Calculated properties

Compound, Space group, Theory, Result
BaSc2F8, #12, r2SCAN meta-GGA, volume 12.3 Å³ per atom
TbCrGeO5, Pbam, r2SCAN+U, volume 11.1 Å³ per atom
Sc2Zn15Al2, #166, r2SCAN meta-GGA, magnetic moment 0.00 μB per atom
InGeSe, R-3m, r2SCAN meta-GGA, density 5.23 g/cm³; energy above competing phases 4 meV/atom; cohesive energy 3.38 eV/atom
Zr15VO32, #1, r2SCAN meta-GGA, density 5.70 g/cm³; energy above competing phases 18 meV/atom; cohesive energy 7.42 eV/atom
Ta3S4, #176, r2SCAN+rVV10, formation energy -1.16 eV per atom
sinhalite (MgAlO(BO3)), -, DD-r2SCANH, computed band gap 8.60 eV
DyFe2Si2, I4/mmm, r2SCAN meta-GGA, density 7.07 g/cm³; energy above competing phases -61 meV/atom; states at Fermi level 0.27 per eV per atom